DFT results

trigonal BaSi2 (P-3m1), tantalum atom occupying a barium lattice site, 11.1% Ta substitution / WC / N(E) within ~0.4 eV of E_F: 0.435 states/eV per atom
Cd5HgS4Te2 (P1), neutral interstitial cadmium, calculated in a cell of 24 atoms / PBEsol / maximum host-atom displacement: 3.861 Å
CoPt (P4/nmm), (001) surface plane, d_slab = 7.2 Å / PBEsol / E_vac − E_F: 5.57 eV
HgS3Se3Zn5 (Pmm2), arsenic atom occupying a sulfur lattice site (site 2 of 3), 1 out of 6 / HSE06 / calculated largest energy gap near the Fermi level: 1.593 eV / calculated E_LUMO − E_HOMO: 0.000 eV
NbO (Pm-3m), tungsten atom occupying a niobium lattice site, 16.7% W substitution / r²SCAN / a-axis lattice constant: 4.200 Å / ⟨d⟩ from the doped site to its 4 NNs: 2.067 Å / ΔV/V (per-atom volumes): -1.273 %
Se12Ta7 (C2/m), sheet, layer number N = 1 / HSE06+D3(BJ) (remark: doubtful: it includes the strain energy of another functional's geometry) / formation energy per atom: -0.84 eV/atom
Al3Ir2Mn (P4/mmm), (101) surface plane, d_slab = 11.2 Å / r²SCAN / E_vac − E_F: 4.38 eV
Ag3S3Te (P21/m), neutral missing sulfur atom (site 1 of 3), relative to the pure elements, supercell of 28 atoms / mBEEF (remark: doubtful: it includes the strain energy of another functional's geometry) / E_form: 0.17 eV
Hf3N8Nb2V2Zr (P1) / MACE-MPA-0 (machine-learned potential) / formation energy per atom: -1.40 eV/atom
Fe11Ir4Mn (Pm-3m) / OFR2 (remark: doubtful: it includes the strain energy of another functional's geometry) / formation energy per atom: -0.01 eV/atom
Al6Ga2Ru (P31m), neutral aluminum on the gallium site, relative to the pure elements, supercell of 27 atoms / r2SCAN-L (remark: doubtful: it includes the strain energy of another functional's geometry) / E_form: 0.08 eV
Cs2PbS4Zn2 (C2/m), (010) surface plane, d_slab = 8.1 Å / PBEsol / calculated E_g (direct): 1.772 eV